First-principles data

An O atom (bonded to 1 Ga and 2 Zn at 1.83 to 1.93 Å) in amorphous mixed oxide of indium, gallium and zinc in the atomic proportions 2:3:1 (defect-free, melt-quenched sample 4) was studied in HSE06 on r²SCAN geometries (remark: such values missed their lab check; a learned potential made the glass), where its NQCC C_Q for ¹⁷O equals 5.51 MHz.
Within r²SCAN+rVV10, SnS-structured monolayer PbSnSeTe with Sn and Te uppermost and Pb and Se lowermost (coherent polarization switching at fixed lattice, s = path length over all atoms) (remark: not checked against measurements) is found to have an armchair component of the metal polar displacement at path length s = 0.31 Å of -0.09 Å, an armchair component of the metal polar displacement at path length s = 0.36 Å of -0.12 Å and an armchair component of the metal polar displacement at path length s = 0.4 Å of -0.14 Å.